Computed values

Formula	System	Method	Remark	Result
free-standing Hf0.5Zr0.5O2 slab (parent phase: monoclinic P21/c, orientation: (110), cation layers: 8)	Hf and Zr in alternate planes, with 1 × (3 O replaced by 2 N) on each face per 38 Å² cell	r2SCAN+rVV10	the same calculation in HSE06 missed its lab check; the k-mesh can miss a band edge	depth of the bulk valence band maximum below the higher of the two surface vacuum levels 6.13 eV; ionization energy from the bulk VBM at the surface with the lower vacuum level 5.82 eV
3-atom platinum cluster on the bare (110) surface of rutile TiO2	unreacted with the surface	r2SCAN+rVV10	this method missed its lab check; depends on the slab's thickness	ΔE(upright or heaped − flat-lying) -0.07 eV